Formula; Case; Theory; Remark; EB(Zn 2p) − ⟨EB(Zn 2p, defect-free film)⟩ [eV]
amorphous form of InGaZnO4; "Zn atom (with a share of the trapped electrons; neighbours O at 1.89, 1.98 and 2.00 Å; nearest metal In at 2.68 Å; 2.27 Å from the defect) at an O vacancy holding one H (charge -1; as H on metal; the missing O was bonded to 1 In, 1 Ga and 2 Zn; nearest metals Ga at 2.0 Å, In at 2.1 Å, Zn at 2.3 Å, Zn at 2.4 Å and In at 3.6 Å)"; HSE06 ΔSCF on r2SCAN geometries; "not checked against measurements; a learned potential made the glass; it may ionize in a larger cell; metals trap two of the electrons, and in HSE06 such forms are almost never as stable as charge +1; without the cell's charged background, about 0.2 eV higher per unit of positive charge"; -0.54